crystal, case, method, remark, "log10 of the site-normalized net reaction rate in s⁻¹ at 150 °C, with competing channels neglected", "log10 of the site-normalized net reaction rate in s⁻¹ at 250 °C, with competing channels neglected", "log10 of the site-normalized net reaction rate in s⁻¹ at 350 °C, with competing channels neglected"
amorphous SiO2 with 4.1 OH/nm², "reaction Ru(tmm)(CO)3 → Ru(tmm)(CO)2* + CO (Ru(tmm)(CO)3 = tricarbonyl(trimethylenemethane)ruthenium) at a full inhibitor layer of pivalic acid (bound by tBuCOOH + OH* → C5H9O2* + H2O; 2.8 per nm²), less one molecule per cell,, 1.45 nm² surface unit cell, gas-phase pressure of 10 Pa", transition-state theory on optB88-vdW//r2SCAN+rVV10, not checked against measurements; one patch of a glass that a learned potential made; the slab has a lower form; with estimated vibrations, -12.9, -10.8, -9.3